Calculated properties

Compound	Space group	Case	Method	Remark	Surface energy [J/m²]
rutile MgF2	P42/mnm	(110) surface, 13.1 Å film	TM	doubtful: it includes the strain energy of another functional's geometry	0.84